| formula | symmetry | case | method | remark | C_Q(⁹³Nb) [MHz] |
|---|---|---|---|---|---|
| monoclinic hafnium oxide | P2₁/c | defect pair of F replacing O and Nb replacing Hf, charge 0, spin 1, on the O site with 3 Hf at a mean 2.08 Å, about C1 symmetry, nucleus: Nb with 6 O at 2.09 to 2.27 Å and 1 F at 2.22 Å, part of the defect and with the most spin | r²SCAN on HSE06 geometries | not checked against measurements | -45.7 |
| monoclinic zirconia | P2₁/c | defect pair of Nb replacing Zr and Sc replacing Zr, charge +1, spin 1/2, about C1 symmetry, nucleus: Nb with 7 O at 1.87 to 2.32 Å, part of the defect, 4.27 Å from the atom with the most spin | r²SCAN on HSE06 geometries | not checked against measurements; a lower, rearranged state exists | -58.9 |